Computed values

[ωB97M-V/SMD//B3LYP-D4] third intermediate in the aqueous cleavage of the Ge-O bond of GeCl2(OH)-OGeH3 (a cluster model of GeO2) by OH⁻, 3 further explicit waters, etchant at 1 mol/L, associative path; at this point: adduct: Wiberg bond order (WBO) of the germanium–oxygen bond to the leaving group = 0.36, IAO charge on the central Ge atom = 1.45 e, partial charge on the leaving oxygen from intrinsic atomic orbital analysis = -0.78 e
[ωB97M-V/SMD//B3LYP-D4] second intermediate in the aqueous cleavage of the Ge-O bond of Ge(OH)2F-OSiH3 (a cluster model of SiGe's oxide) by HCl, 3 further explicit waters, etchant at 1 mol/L, its parts already together, associative path; at this point: adduct: Wiberg bond order (WBO) of the germanium–oxygen bond to the leaving group = 0.40, IAO charge on the central Ge atom = 1.63 e, partial charge on the leaving oxygen from intrinsic atomic orbital analysis = -0.84 e, Ge-Cl WBO (newly formed bond) = 0.82
[ωB97M-V/SMD//B3LYP-D4] the first transition state in the aqueous cleavage of the Ge-O bond of Ge(OH)2F-OGe(OH)3 (a cluster model of GeO2) by HF with H3O⁺, 3 further explicit waters, etchant at 1 mol/L, its parts already together, associative path; at this point: Ge-F forms: Wiberg bond order (WBO) of the germanium–oxygen bond to the leaving group = 0.78, IAO charge on the central Ge atom = 1.85 e, partial charge on the leaving oxygen from intrinsic atomic orbital analysis = -0.92 e, Wiberg bond order of the Ge–F bond being formed = 0.09
[ωB97M-V/SMD//B3LYP-D4] first intermediate for Ge-O bond breaking with aqueous HF₂⁻ as the etching species (GeO₂ represented by the GeF₃-OGe(OH)₃ cluster), 3 further explicit waters, etchant at 1 mol/L, associative path; at this point: adduct: Wiberg bond order (WBO) of the germanium–oxygen bond to the leaving group = 0.75, IAO charge on the central Ge atom = 1.91 e, partial charge on the leaving oxygen from intrinsic atomic orbital analysis = -0.94 e
[ωB97M-V/SMD//B3LYP-D4] second transition state of Cl⁻ attack on the GeO₂ model cluster Ge(OH)₃-OGe(OH)₃ in aqueous solution (Ge–O cleavage pathway), 3 further explicit waters, etchant at 1 mol/L, associative path; at this point: Ge-O breaks: Wiberg bond order (WBO) of the germanium–oxygen bond to the leaving group = 0.12, IAO charge on the central Ge atom = 1.59 e, partial charge on the leaving oxygen from intrinsic atomic orbital analysis = -0.97 e
[ωB97M-V/SMD//B3LYP-D4] second transition state in the aqueous cleavage of the Ge-O bond of Ge(OH)3-OSiH3 (a cluster model of SiGe's oxide) by H2SO4, 3 further explicit waters, etchant at 1 mol/L, its parts already together, associative path; at this point: H transfer: Wiberg bond order (WBO) of the germanium–oxygen bond to the leaving group = 0.48, IAO charge on the central Ge atom = 1.75 e, partial charge on the leaving oxygen from intrinsic atomic orbital analysis = -0.89 e
[ωB97M-V/SMD//B3LYP-D4] the first transition state in the aqueous cleavage of the Ge-O bond of Ge(OH)3-OSi(OH)3 (a cluster model of SiGe's oxide) by HF with H3O⁺, 3 further explicit waters, etchant at 1 mol/L, its parts already together, associative path; at this point: Ge-F forms and H transfer: Wiberg bond order (WBO) of the germanium–oxygen bond to the leaving group = 0.71, IAO charge on the central Ge atom = 1.79 e, partial charge on the leaving oxygen from intrinsic atomic orbital analysis = -0.97 e, Wiberg bond order of the Ge–F bond being formed = 0.16
[ωB97M-V/SMD//B3LYP-D4] second intermediate in the aqueous cleavage of the Ge-O bond of Ge(OH)3-OSiH3 (a cluster model of SiGe's oxide) by acid hydrolysis with H3O⁺, 3 further explicit waters, etchant at 1 mol/L, associative path; at this point: adduct: Wiberg bond order (WBO) of the germanium–oxygen bond to the leaving group = 0.41, IAO charge on the central Ge atom = 1.75 e, partial charge on the leaving oxygen from intrinsic atomic orbital analysis = -0.83 e
[ωB97M-V/SMD//B3LYP-D4] the third intermediate in the aqueous cleavage of the Ge-O bond of GeCl(OH)2-OGeH3 (a cluster model of GeO2) by F⁻, 3 further explicit waters, etchant at 1 mol/L, associative path; at this point: adduct: Wiberg bond order (WBO) of the germanium–oxygen bond to the leaving group = 0.36, IAO charge on the central Ge atom = 1.61 e, partial charge on the leaving oxygen from intrinsic atomic orbital analysis = -0.79 e, Ge-F WBO (newly formed bond) = 0.49
[ωB97M-V/SMD//B3LYP-D4] first transition state for Ge–O bond cleavage in Ge(OH)F₂-OGe(OH)₃ (GeO₂ cluster model) by H₃PO₄ in water, 3 further explicit waters, etchant at 1 mol/L, associative path; at this point: Ge-O forms: Wiberg bond order (WBO) of the germanium–oxygen bond to the leaving group = 0.81, IAO charge on the central Ge atom = 1.90 e, partial charge on the leaving oxygen from intrinsic atomic orbital analysis = -0.92 e, Wiberg bond order of the Ge–O bond being formed = 0.05
[ωB97M-V/SMD//B3LYP-D4] the first intermediate in the aqueous cleavage of the Ge-O bond of Ge(OH)F2-OGe(OH)3 (a cluster model of GeO2) by F⁻, 3 further explicit waters, etchant at 1 mol/L, associative path; at this point: adduct: Wiberg bond order (WBO) of the germanium–oxygen bond to the leaving group = 0.73, IAO charge on the central Ge atom = 1.85 e, partial charge on the leaving oxygen from intrinsic atomic orbital analysis = -0.94 e
[ωB97M-V/SMD//B3LYP-D4] fifth transition state in the aqueous cleavage of the Ge-O bond of GeF3-OSiH3 (a cluster model of SiGe's oxide) by H3PO4, 3 further explicit waters, etchant at 1 mol/L, associative path; at this point: Ge-O breaks: Wiberg bond order (WBO) of the germanium–oxygen bond to the leaving group = 0.06, IAO charge on the central Ge atom = 1.87 e, partial charge on the leaving oxygen from intrinsic atomic orbital analysis = -0.86 e